Simulation summary

[HSE06+D3] C2H6Cl2STe [P21]: mean distance from the Te site to its 3 nearest neighbours = 2.550 Å
[r2SCAN+D3(BJ)] HfSbTe4 [C2/m]: mean distance from the Te site to its 3 nearest neighbours = 2.941 Å
[r2SCAN+D3(BJ)] NbSnTe4 [C2/m]: mean distance from the Te site to its 3 nearest neighbours = 2.896 Å
[r2SCAN+D3(BJ)] PtZr2HfTe8 [P2/m]: mean distance from the Te site to its 3 nearest neighbours = 2.852 Å
[r2SCAN+rVV10] Pt2SnHfTe8 [P2/m]: mean distance from the Te site to its 3 nearest neighbours = 2.815 Å
[r2SCAN+rVV10] ReTa4Te10 [Cm]: mean distance from the Te site to its 3 nearest neighbours = 2.772 Å
[r2SCAN+D3(BJ)] TiZrHfTe6 [Cm]: mean distance from the Te site to its 3 nearest neighbours = 2.850 Å
[r2SCAN+D3(BJ)] AgTe2O5 [C2/c]: mean distance from the Te site to its 3 nearest neighbours = 1.908 Å
[r2SCAN+D3(BJ)] NbHf2Te6 [C2/m]: mean distance from the Te site to its 3 nearest neighbours = 2.850 Å